Relaxed structures from a DFT study of Li on Ga's site in GaN (P63mc)

They can include metastable forms, forms that only their symmetry keeps from distorting, and reference structures, such as a clean host or a free molecule. Many lattices were held, and may come from another functional. Learned potentials proposed many of the starting structures, and made any amorphous part.

A supercell with the defect (35 Ga, 1 Li and 36 N atoms, charge -2), relaxed in r2SCAN:
72
Lattice="-7.9599 2.7574 5.1846 7.9599 -2.7574 5.1846 4.7759 8.2721 5.1846" pbc="T T T"
N -0.001 1.843 1.955
Ga -1.592 0.92 2.593
Ga 1.593 0.883 2.571
N 6.366 -1.836 4.545
N -1.571 0.925 4.546
N 4.777 0.918 4.543
N -3.176 3.677 4.55
N 0.002 3.683 4.548
N 1.597 0.93 4.551
N 3.181 3.661 4.551
Ga 4.779 -0.927 5.185
Ga -3.213 1.817 5.173
Ga 0.009 1.837 5.186
Ga 3.182 1.833 5.188
Ga 6.363 1.847 5.187
Ga -1.596 4.596 5.185
Ga 1.601 4.6 5.183
Ga 4.776 4.638 5.176
Ga 3.215 7.339 5.175
N 4.779 -0.914 7.132
N -3.18 1.838 7.139
N -0.002 1.839 7.133
N 3.191 1.835 7.135
N 6.369 1.841 7.143
N -4.773 4.599 7.14
N -1.59 4.595 7.14
N 1.593 4.592 7.141
N 4.771 4.594 7.14
N 7.963 4.591 7.139
N -0.005 7.346 7.133
N 3.174 7.354 7.141
N 6.366 7.353 7.205
Ga -1.593 0.92 7.777
Ga 1.594 0.909 7.821
Ga 4.774 0.916 7.783
Ga 7.964 0.915 7.776
Ga -3.189 3.672 7.771
Ga 0.002 3.669 7.787
Ga 3.19 3.671 7.784
Ga 6.367 3.687 7.772
Ga 9.555 3.684 7.781
Ga -4.767 6.431 7.784
Ga -1.593 6.439 7.784
Ga 1.591 6.438 7.784
Ga 4.805 6.456 7.757
Ga 7.928 6.454 7.754
Ga -0.006 9.195 7.818
N 1.592 0.994 9.708
N -0.015 3.688 9.738
N 3.198 3.68 9.735
N 6.364 3.679 9.728
N 9.534 3.679 9.734
N -1.597 6.434 9.735
N 1.594 6.412 9.735
N 4.767 6.432 9.736
N 7.969 6.43 9.735
N -3.254 9.157 9.705
N 0.07 9.151 9.706
Ga 0.03 1.813 10.36
Ga 3.154 1.813 10.36
Ga 1.595 4.583 10.367
Ga 4.773 4.603 10.372
Ga 7.957 4.601 10.371
Ga -0.002 7.388 10.359
Ga 3.18 7.353 10.364
Ga 6.367 7.353 10.357
Li -1.594 10.106 10.356
N 1.597 4.594 12.327
N 4.779 4.592 12.319
N 3.18 7.357 12.313
N 6.368 7.352 12.31
Ga 4.782 6.441 13.002

A supercell with the defect (35 Ga, 1 Li and 36 N atoms, charge -2), relaxed in HSE06:
72
Lattice="-7.9599 2.7574 5.1846 7.9599 -2.7574 5.1846 4.7759 8.2721 5.1846" pbc="T T T"
N -0.001 1.843 1.956
Ga -1.591 0.92 2.592
Ga 1.593 0.883 2.572
N 6.366 -1.836 4.545
N -1.569 0.924 4.546
N 4.777 0.918 4.544
N -3.176 3.678 4.549
N 0.001 3.683 4.548
N 1.596 0.93 4.554
N 3.179 3.66 4.551
Ga 4.779 -0.927 5.184
Ga -3.212 1.817 5.172
Ga 0.009 1.836 5.186
Ga 3.181 1.833 5.188
Ga 6.363 1.847 5.185
Ga -1.597 4.596 5.184
Ga 1.599 4.599 5.181
Ga 4.775 4.637 5.174
Ga 3.215 7.338 5.174
N 4.78 -0.914 7.132
N -3.18 1.838 7.14
N -0.003 1.84 7.134
N 3.192 1.836 7.135
N 6.369 1.841 7.143
N -4.773 4.599 7.141
N -1.59 4.595 7.14
N 1.593 4.591 7.14
N 4.771 4.593 7.141
N 7.962 4.59 7.14
N -0.005 7.345 7.134
N 3.174 7.353 7.142
N 6.366 7.353 7.219
Ga -1.593 0.92 7.776
Ga 1.594 0.91 7.821
Ga 4.775 0.916 7.781
Ga 7.963 0.914 7.775
Ga -3.189 3.672 7.77
Ga 0.002 3.669 7.786
Ga 3.19 3.672 7.783
Ga 6.367 3.687 7.771
Ga 9.554 3.684 7.78
Ga -4.768 6.431 7.783
Ga -1.593 6.438 7.783
Ga 1.591 6.438 7.783
Ga 4.805 6.455 7.757
Ga 7.928 6.453 7.754
Ga -0.005 9.195 7.818
N 1.593 1.002 9.705
N -0.015 3.69 9.737
N 3.198 3.683 9.735
N 6.364 3.679 9.729
N 9.533 3.678 9.734
N -1.597 6.434 9.734
N 1.596 6.412 9.735
N 4.768 6.432 9.739
N 7.97 6.429 9.739
N 0.076 9.148 9.704
N -3.259 9.153 9.704
Ga 0.03 1.814 10.358
Ga 3.154 1.814 10.359
Ga 1.595 4.584 10.366
Ga 4.773 4.604 10.371
Ga 7.958 4.6 10.371
Ga -0.002 7.388 10.357
Ga 3.181 7.353 10.364
Ga 6.367 7.354 10.358
Li -1.592 10.107 10.361
N 1.596 4.594 12.327
N 4.779 4.591 12.319
N 3.179 7.358 12.314
N 6.368 7.352 12.312
Ga 4.782 6.441 13.003

A supercell with the defect (35 Ga, 1 Li and 36 N atoms, charge -2), relaxed in PBEsol:
72
Lattice="-7.9599 2.7574 5.1846 7.9599 -2.7574 5.1846 4.7759 8.2721 5.1846" pbc="T T T"
N -0.001 1.843 1.955
Ga -1.591 0.92 2.593
Ga 1.593 0.883 2.572
N 6.367 -1.836 4.545
N -1.569 0.924 4.545
N 4.777 0.918 4.543
N -3.177 3.677 4.549
N 0.001 3.682 4.547
N 1.597 0.93 4.552
N 3.18 3.66 4.551
Ga 4.779 -0.927 5.185
Ga -3.211 1.816 5.173
Ga 0.009 1.836 5.187
Ga 3.181 1.833 5.188
Ga 6.362 1.847 5.186
Ga -1.597 4.596 5.185
Ga 1.6 4.599 5.182
Ga 4.775 4.638 5.175
Ga 3.214 7.338 5.175
N 4.78 -0.914 7.131
N -3.181 1.837 7.138
N -0.002 1.839 7.134
N 3.191 1.836 7.135
N 6.369 1.841 7.142
N -4.773 4.599 7.14
N -1.59 4.595 7.14
N 1.593 4.591 7.14
N 4.771 4.594 7.14
N 7.962 4.591 7.139
N -0.005 7.346 7.134
N 3.175 7.353 7.14
N 6.366 7.353 7.207
Ga -1.593 0.92 7.777
Ga 1.594 0.911 7.821
Ga 4.775 0.916 7.783
Ga 7.964 0.915 7.775
Ga -3.189 3.672 7.771
Ga 0.002 3.669 7.787
Ga 3.191 3.672 7.784
Ga 6.367 3.687 7.772
Ga 9.554 3.684 7.781
Ga -4.767 6.431 7.784
Ga -1.593 6.439 7.784
Ga 1.591 6.438 7.784
Ga 4.805 6.456 7.758
Ga 7.928 6.453 7.755
Ga -0.004 9.195 7.819
N 1.592 0.996 9.708
N -0.015 3.69 9.737
N 3.199 3.681 9.734
N 6.363 3.679 9.728
N 9.533 3.678 9.733
N -1.598 6.435 9.734
N 1.595 6.411 9.735
N 4.767 6.432 9.737
N 7.97 6.43 9.737
N -3.253 9.157 9.706
N 0.071 9.151 9.706
Ga 0.029 1.814 10.359
Ga 3.154 1.813 10.36
Ga 1.595 4.582 10.367
Ga 4.773 4.604 10.372
Ga 7.956 4.6 10.372
Ga -0.002 7.387 10.358
Ga 3.18 7.353 10.364
Ga 6.367 7.353 10.359
Li -1.592 10.107 10.361
N 1.596 4.594 12.326
N 4.779 4.592 12.319
N 3.179 7.357 12.313
N 6.368 7.352 12.312
Ga 4.781 6.441 13.003

A supercell with the defect (35 Ga, 1 Li and 36 N atoms, charge -2), relaxed in RPBE:
72
Lattice="-7.9599 2.7574 5.1846 7.9599 -2.7574 5.1846 4.7759 8.2721 5.1846" pbc="T T T"
N -0.002 1.842 1.955
Ga -1.593 0.92 2.593
Ga 1.593 0.879 2.567
N 6.366 -1.837 4.545
N -1.574 0.925 4.547
N 1.596 0.929 4.547
N 4.777 0.917 4.544
N -3.177 3.677 4.55
N 0.002 3.683 4.548
N 3.183 3.663 4.552
Ga 4.778 -0.928 5.184
Ga -3.219 1.817 5.173
Ga 0.008 1.836 5.186
Ga 3.181 1.833 5.188
Ga 6.363 1.846 5.186
Ga -1.597 4.596 5.186
Ga 1.601 4.6 5.183
Ga 4.779 4.643 5.175
Ga 3.221 7.338 5.175
N 4.776 -0.915 7.132
N -3.18 1.838 7.138
N 0 1.837 7.134
N 3.189 1.835 7.135
N 6.369 1.84 7.143
N -4.773 4.6 7.14
N -1.589 4.595 7.141
N 1.592 4.592 7.141
N 4.771 4.594 7.14
N 7.963 4.591 7.139
N -0.004 7.349 7.134
N 3.174 7.353 7.14
N 6.366 7.353 7.18
Ga 7.925 6.455 7.749
Ga -1.593 0.919 7.777
Ga 1.594 0.906 7.826
Ga 4.774 0.916 7.783
Ga 7.964 0.914 7.776
Ga -3.189 3.672 7.771
Ga 0.003 3.667 7.788
Ga 3.19 3.671 7.784
Ga 6.368 3.687 7.772
Ga 9.556 3.685 7.781
Ga -4.766 6.432 7.784
Ga -1.592 6.439 7.784
Ga 1.591 6.439 7.784
Ga 4.808 6.457 7.752
Ga -0.009 9.197 7.824
N 1.592 0.967 9.718
N -0.014 3.685 9.739
N 3.197 3.678 9.736
N 6.365 3.679 9.729
N 9.537 3.68 9.734
N -1.597 6.434 9.735
N 1.592 6.414 9.736
N 4.767 6.433 9.732
N 7.968 6.431 9.731
N -3.229 9.171 9.716
N 0.046 9.165 9.716
Ga 0.032 1.808 10.359
Ga 3.151 1.808 10.36
Ga 1.594 4.582 10.367
Ga 4.773 4.604 10.371
Ga 7.958 4.602 10.371
Ga -0.005 7.392 10.358
Ga 3.179 7.353 10.363
Ga 6.366 7.354 10.356
Li -1.592 10.107 10.363
N 1.597 4.595 12.327
N 4.78 4.595 12.319
N 3.183 7.356 12.314
N 6.368 7.352 12.307
Ga 4.785 6.443 13.008
